Simulation summary

## the aqueous cleavage of the Ge-O bond of Ge(OH)2F-OSiH3 (a cluster model of SiGe's oxide) by HF with H3O⁺, 3 further explicit waters, etchant at 1 mol/L, its parts already together, associative path
r²SCAN-D4/SMD//B3LYP-D4 results
remark: this method missed its lab check; in ωB97M-V/SMD it lies below a neighboring minimum, so is no barrier from that side
G(TS1) − G(separated reactants) for Ge–F bond formation with H transfer at 25 °C: 23.7 kJ mol⁻¹
TS2 free energy referenced to the free reactants (H-transfer step, T = 25 °C): 5.1 kJ mol⁻¹
ΔG‡ of TS5 measured from the separated reactants (H-transfer step, 25 °C): 5.4 kJ mol⁻¹

## Si–O bond cleavage by aqueous OH⁻ at Si(OH)₂-O in the Si(OH)₂O(SiH₂O) ring (a cluster model of strained SiO₂), associative pathway, 3 additional explicit waters, etchant concentration 1 mol/L
r²SCAN-D4/SMD//B3LYP-D4 results
remark: this method missed its lab check; in ωB97M-V/SMD it lies below a neighboring minimum, so is no barrier from that side
first transition-state free energy referenced to the reactants at infinite separation (silicon–oxygen bond formation, 25 °C): 3.2 kJ mol⁻¹
G(TS3, 2 H transfers) − ΣG(isolated reactants) at 25 °C: -10.4 kJ mol⁻¹

## wet-chemical oxidation of the Ge-Ge bond in a Ge(GeH₃)F₂-GeH₃ cluster representing germanium by aqueous HO₂⁻, 1 M etchant, +3 explicit H2O, multi-step oxidation
ωB97M-V/C-PCM//B3LYP-D4 results
remark: this method missed its lab check; no saddle was found, so a constrained structure stands in for it
first transition-state free energy referenced to the reactants at infinite separation (germanium–oxygen bond formation, 25 °C): 15.2 kJ mol⁻¹

## aqueous cleavage of the Si-Si bond of SiH3-SiH3 (a cluster model of silicon) by water (helped by F⁻), 3 additional explicit water molecules, 1 M etchant, direct pathway without adduct formation
r²SCAN-D4/SMD//B3LYP-D4 results
remark: this method missed its lab check; no saddle was found, so a constrained structure stands in for it
Gibbs free energy of TS1 (Si–O formation, Si–Si cleavage and H transfer) relative to the separated reactants at 25 °C: 109.9 kJ mol⁻¹

## cleavage of the Si–H bond in the SiGe cluster model Si(GeH₃)₂F-H by aqueous F⁻, associative pathway, 3 additional explicit waters, etchant concentration 1 mol/L
ωB97M-V/SMD//B3LYP-D4 results
remark: this method missed its lab check; no saddle was found, so a constrained structure stands in for it
first transition-state free energy referenced to the reactants at infinite separation (silicon–fluorine bond formation, 25 °C): 31.7 kJ mol⁻¹

## the aqueous cleavage of the Si-O bond of Si(OSiH3)(OH)2-OSiH3 (a cluster model of SiO2) by water, 3 further explicit waters, in pure water, associative path
r²SCAN-D4/SMD//B3LYP-D4 results
remark: this method missed its lab check; in ωB97M-V/SMD it lies below a neighboring minimum, so is no barrier from that side
first transition-state free energy referenced to the reactants at infinite separation (silicon–oxygen bond formation, 25 °C): 49.2 kJ mol⁻¹
Gibbs free energy change from the isolated reactants to the second transition state (involving 2 H transfers) at 25 °C: 68.7 kJ mol⁻¹
Gibbs free energy of TS3 (H transfer) relative to the separated reactants at 25 °C: 66.1 kJ mol⁻¹
free energy of the Si–O bond-breaking transition state TS4 relative to the isolated reactants at 25 °C: 74.9 kJ mol⁻¹

## the aqueous cleavage of the Ge-Ge bond of GeH2(GeH3)-GeH3 (a cluster model of germanium) by NH2O⁻, 3 further explicit waters, etchant at 1 mol/L, direct path with no adduct
LC-ωPBE-D3(BJ)/SMD//B3LYP-D4 results
remark: this method missed its lab check; no saddle was found, so a constrained structure stands in for it
free energy of activation for step 1 (Ge-Ge bond rupture with Ge-O bond formation) relative to the separate reactants at 25 °C: 94.6 kJ mol⁻¹

## aqueous cleavage of the Si-O bond of SiH-O at a corner of the cage Si4O6, whose other corners bear H (a cluster model of hydrogen silsesquioxane) by water, 3 additional explicit water molecules, pure water, associative mechanism
r²SCAN-D4/SMD//B3LYP-D4 results
remark: this method missed its lab check; no saddle was found, so a constrained structure stands in for it
first transition-state free energy referenced to the reactants at infinite separation (silicon–oxygen bond formation, 25 °C): 30.3 kJ mol⁻¹

## the aqueous cleavage of the Si-Si bond of SiHF2-SiH3 (a cluster model of silicon) by OH⁻, 3 further explicit waters, etchant at 1 mol/L, associative path
DLPNO-CCSD(T)/CBS//B3LYP-D4 plus ωB97M-V/SMD solvation results
remark: this method missed its lab check; no saddle was found, so a constrained structure stands in for it
G(TS1) − G(separated reactants) for Si–O bond formation with H transfer at 25 °C: 36.7 kJ mol⁻¹

## aqueous oxidation of the Si-H bond of Si(OSiH3)3-H (a cluster model of silicon's native oxide) by peracetic acid with HF, 3 additional explicit water molecules, 1 M preassociated etchant, stepwise oxidation
r²SCAN-D4/SMD//B3LYP-D4 results
remark: this method missed its lab check; in ωB97M-V/SMD it lies below a neighboring minimum, so is no barrier from that side
G(TS1) − G(separated reactants) for Si–O bond formation with H transfer at 25 °C: 62.7 kJ mol⁻¹

## silicon nitride wet-etch step in which H2O cleaves the Si-N bond of the model cluster Si(OH)₃-N(SiH₃)₂ in aqueous solution, 3 additional explicit water molecules, pure water, associative mechanism
PBE0-D3(BJ)/SMD//B3LYP-D4 results
remark: this method missed its lab check; in ωB97M-V/SMD it lies below a neighboring minimum, so is no barrier from that side
Gibbs free energy of the first transition state (Si-O bond formation and 2 H transfers) relative to the separated reactants at 25 °C: 88.6 kJ mol⁻¹

## Ge-Si bond breaking by H2O, with assistance from NH₃, in the water-solvated Ge(SiH₃)(OH)₂-SiH₃ cluster model of SiGe, associative pathway, 3 additional explicit waters, etchant concentration 1 mol/L
r²SCAN-D4/SMD//B3LYP-D4 results
remark: this method missed its lab check; in ωB97M-V/SMD it lies below a neighboring minimum, so is no barrier from that side
G(TS1) − G(separated reactants) for Ge–O bond formation with H transfer at 25 °C: 36.2 kJ mol⁻¹